{"compound": "yttrium cobalt silicide Y₃Co₇Si₂", "space_group": "C2/m, no. 12", "system": "Al at the Si position, site fraction 1/6", "method": "r2SCAN", "N(E) within ~0.4 eV of EF [states/eV per atom]": 0.715, "spin polarisation of the electronic states near the Fermi level [%]": -32.95, "total magnetic moment per cell [Bohr magnetons]": 20.38, "highest spin moment of any atom [Bohr magnetons]": 1.821}
{"compound": "intermetallic Y₄FeZn₃", "space_group": "P4/mmm, no. 123", "method": "HSE06", "remark": "doubtful: the cell isn't fully relaxed", "N(E) within ~0.4 eV of EF [states/eV per atom]": 0.643, "spin polarisation of the electronic states near the Fermi level [%]": -6.97, "highest spin moment of any atom [Bohr magnetons]": 2.846}
{"compound": "intermetallic Au₃Ag₂", "space_group": "I4/mmm, no. 139", "system": "neutral Au monovacancy (next to 4 Ag and 8 Au), 25-site supercell", "method": "r²SCAN+SOC", "N(E) within ~0.4 eV of EF [states/eV per atom]": 0.252}
{"compound": "niobium nickel phosphide Nb₄NiP", "space_group": "P4/mcc, no. 124", "method": "LDA", "N(E) within ~0.4 eV of EF [states/eV per atom]": 0.866}
{"compound": "intermetallic MgHf₄In₅", "space_group": "P4/mmm, no. 123", "system": "neutral Hf monovacancy (site 2 of 2), 40-site supercell", "method": "r2SCAN", "N(E) within ~0.4 eV of EF [states/eV per atom]": 0.496}
{"compound": "rock-salt ZrC", "space_group": "Fm-3m", "system": "Ir substituting for Zr, 1 in 16", "method": "LDA+U+SOC", "N(E) within ~0.4 eV of EF [states/eV per atom]": 0.272}
{"compound": "intermetallic Sc₂Pd₂Ag", "space_group": "P4/mbm, no. 127", "system": "neutral antisite Sc on the Ag sublattice, 30-site supercell", "method": "r²SCAN+SOC", "N(E) within ~0.4 eV of EF [states/eV per atom]": 0.681}
{"compound": "PtIn2", "space_group": "Fm-3m", "system": "V substituting for Pt, 1 in 8", "method": "r2SCAN", "N(E) within ~0.4 eV of EF [states/eV per atom]": 0.418, "spin polarisation of the electronic states near the Fermi level [%]": -0.28, "total magnetic moment per cell [Bohr magnetons]": 2.802, "highest spin moment of any atom [Bohr magnetons]": 2.643}
{"compound": "manganese gallium germanide MnGaGe", "space_group": "P4/nmm, no. 129", "system": "Ag at the Mn position, site fraction 1/8", "method": "HSE06", "N(E) within ~0.4 eV of EF [states/eV per atom]": 0.279, "spin polarisation of the electronic states near the Fermi level [%]": -3.51, "highest spin moment of any atom [Bohr magnetons]": 4.110}
{"compound": "chromium nickel germanide CrNiGe", "space_group": "Cmcm, no. 63", "system": "neutral antisite Ge on the Cr sublattice, 24-site supercell", "method": "PBEsol", "N(E) within ~0.4 eV of EF [states/eV per atom]": 0.637, "spin polarisation of the electronic states near the Fermi level [%]": -5.02, "total magnetic moment per cell [Bohr magnetons]": 1.631, "highest spin moment of any atom [Bohr magnetons]": 2.236}
{"compound": "niobium iron boride Nb₂FeB₂", "space_group": "P4/mbm, no. 127", "method": "PBEsol", "N(E) within ~0.4 eV of EF [states/eV per atom]": 0.530, "spin polarisation of the electronic states near the Fermi level [%]": 37.85, "highest spin moment of any atom [Bohr magnetons]": 1.622}
{"compound": "intermetallic LaYIrZn", "space_group": "F-43m, no. 216", "method": "HSE06", "N(E) within ~0.4 eV of EF [states/eV per atom]": 0.448}
{"compound": "Au3Zn", "space_group": "P-6m2", "system": "Cd substituting for Zn, 1 in 9", "method": "HSE06", "remark": "doubtful", "N(E) within ~0.4 eV of EF [states/eV per atom]": 0.330}
{"compound": "tetragonal YC2", "space_group": "I4/mmm", "system": "Se substituting for C, 1 in 16", "method": "HISS", "N(E) within ~0.4 eV of EF [states/eV per atom]": 0.189}
{"compound": "2H-silver", "system": "Pd at a substitutional site, site fraction 1/36", "method": "r2SCAN", "N(E) within ~0.4 eV of EF [states/eV per atom]": 0.281}
{"compound": "Hf3Sn2Se5Te5", "space_group": "P1", "system": "neutral Se interstitial, 30-atom cell", "method": "r2SCAN", "N(E) within ~0.4 eV of EF [states/eV per atom]": 0.246}
{"compound": "intermetallic LaRhPtAl₂", "space_group": "P4/nmm, no. 129", "system": "neutral La monovacancy, 30-site supercell", "method": "r2SCAN", "N(E) within ~0.4 eV of EF [states/eV per atom]": 0.496}
{"compound": "IrPdNi2Si2", "space_group": "P4mm", "method": "LDA", "N(E) within ~0.4 eV of EF [states/eV per atom]": 0.367}
{"compound": "strontium palladium phosphide SrPd₂P₄", "space_group": "I4/mmm, no. 139", "method": "optB88-vdW", "N(E) within ~0.4 eV of EF [states/eV per atom]": 0.235}
{"compound": "rhodium aluminum germanide RhAl₆Ge₂", "space_group": "P31m, no. 157", "method": "OFR2", "N(E) within ~0.4 eV of EF [states/eV per atom]": 0.225}
{"compound": "intermetallic ScNi₅Ga₇", "space_group": "C2, no. 5", "system": "neutral Ga monovacancy (next to 7 Ga, 6 Ni and 1 Sc), 26-site supercell", "method": "HSE06", "remark": "doubtful: the average over energy may be far from the value at the Fermi level itself, and can even change the other way", "N(E) within ~0.4 eV of EF [states/eV per atom]": 0.319}
{"compound": "intermetallic Ti₃CuAl₂", "space_group": "P2/m, no. 10", "method": "LDA", "N(E) within ~0.4 eV of EF [states/eV per atom]": 0.972}
{"compound": "K₂N₂F", "space_group": "P-1, no. 2", "method": "r2SCAN", "N(E) within ~0.4 eV of EF [states/eV per atom]": 0.379}
{"compound": "PtPdAg14", "space_group": "Amm2", "system": "neutral Ag vacancy (site 5 of 7), 32-atom cell", "method": "N12", "N(E) within ~0.4 eV of EF [states/eV per atom]": 0.312}